DFT results

Compound & Theory & Remark & log10 of an upper bound on the high-pressure rate constant in s⁻¹ at 200 °C & log10 of an upper bound on the high-pressure rate constant in s⁻¹ at 300 °C & log10 of an upper bound on the high-pressure rate constant in s⁻¹ at 400 °C \\
\hline
gas-phase reaction W(OiPr)6 → W(OiPr)5 + OiPr & a collision-limit estimate on r²SCAN-D4//PBE0-D3(BJ) & not checked against measurements & -15.0 & -8.5 & -4.0 \\